r2SCAN with HSE06 band edges gives orthorhombic lithium orthogermanate [Cmcm, No. 63] (remark: only lower bounds) a p-type doping limit above the VBM of 0.93 eV and an E_C − E_F at the n-type dopability limit of 1.54 eV. r2SCAN+rVV10 predicts that a neutral vacant sulfur site (Va_{S}) in rhombohedral TlEuS2 [R-3m, No. 166] (S-rich) has a formation energy of the unrelaxed defect of 1.63 eV and a variation of the total magnetic moment of 0.4 Bohr magnetons. r2SCAN with HSE06 band edges predicts that a copper interstitial (Cu_{i}) in 2H-YCuO2 (remark: further charges may be stable) has a ZPL energy for hole capture by the 0 charge state of 2.70 eV, a relaxation energy for hole capture in charge state 0 of 0.71 eV, an avg. phonon energy (h⁺ capture at q = 0) of 46 meV, a ΔE_b (classical, nonradiative hole capture, q = 0) of 1.41 eV, a peak photon energy emitted if hole capture by the 0 charge state is radiative of 1.99 eV and a spectral width of the emission at T = 300 K (h⁺ capture, initial q = 0) of 0.50 eV. DFT (r2SCAN) predicts that the (0001) rhombohedral Mn2InCr3Se8 surface [R-3m, No. 166] (top layer half a plane of In, then Mn) has an E_surf of 0.53 J/m². DFT (r2SCAN) predicts that the (010) orthorhombic Dy3Fe2Si3 surface [Cmcm, No. 63] (top layer 2 Dy, then 2 Si) has an E_vac − E_F of 2.73 eV. r2SCAN with HSE06 band edges predicts that fluorine replacing oxygen (F_{O}) in tetragonal tricadmium silicate [P4/nmm, No. 129] (site 2c at 0.25 0.25 0.89, in the growth that favours it most) (remark: further charges may be stable; Its formation energy is below zero at every Fermi level, so either the crystal takes up this defect in bulk, or a competing phase that would limit it isn't listed) has a defect formation energy at the valence band maximum (q = +1) of -2.76 eV and a defect formation energy at the valence band maximum (q = 0) of -0.26 eV. r2SCAN with HSE06 band edges predicts that a vacant nitrogen site (Va_{N}) in orthorhombic cadmium germanium nitride [Pna21, No. 33] (site 4a at 0.11 0.16 0.42) (remark: further charges may be stable) has an emission FWHM at 300 K for electron capture in charge state +3 of 0.50 eV. DFT (r2SCAN) gives the (11-2) surface of BaGaN [C2/m] (ending in Ga over Ba2N2) a change in distance of the outermost Ga atoms from the slab midplane on relaxation of -0.25 Å. r2SCAN with HSE06 band edges gives the hydrogen interstitial (H_{i}) in karrooite (magnesium dititanate) (in the growth that favours it most) (remark: further charges may be stable) a formation energy (E_F = E_g/2) of -0.10 eV. DFT (r2SCAN) predicts that the (010) orthorhombic Pt3B surface [Imm2, No. 44] (top layer Pt, then PtB) has an E_surf of 1.63 J/m². r2SCAN+U gives the (0001) trigonal InAlW2O8 surface [P-3m1, No. 164] (top layer half a plane of In, then O, from the bulk band edges) an electron affinity of 2.37 eV. DFT (r2SCAN) predicts that the (110) tetragonal Cu2AlBSe4 surface [I-4, No. 82] (top layer CuBSe2, then Se and, on the other side, top layer Se, then CuAl) has a mean surface energy γ of 0.39 J/m², an energy of the lowest unoccupied surface state below the CBM of 0.67 eV and an average isotropic surface stress (positive = tensile) of 0.8 N/m. PBE0 predicts that Al on Si's site next to La on Zr's site in ZrSiO4 [I41/amd] (remark: Al_Si–La_Zr(+2) can rearrange into a lower defect; the host may rearrange around Al_Si–La_Zr(+2)) has a binding energy E_b (isolated defects minus complex) for Al_{Si}⁺ + La_{Zr}⁺ -> (Al_{Si}-La_{Zr})²⁺ of 0.57 eV. r2SCAN with HSE06 band edges gives Na on Li's site in NaLi3SiO4 [I41/a] (site 16f at 0.03 0.09 0.56, in the growth that favours it most) a formation energy (E_F = E_g/2) of 0.37 eV. r2SCAN+rVV10 with HSE06 band edges predicts that a chlorine interstitial (Cl_{i}) in monoclinic barium hexachloroplatinate [C2/c, No. 15] has a no. of unpaired electrons for defect charge +1 of 0.00, a no. of unpaired electrons for defect charge 0 of 1 and a no. of unpaired electrons for defect charge -1 of 0.00. hybrid DFT (HSE06) gives barium vacancy (Va_{Ba}) diffusion in fluorite-type barium fluoride (2- charge state) (remark: not checked against measurements) a migration energy for a nearest-neighbour jump of 4.38 Å of 2.02 eV.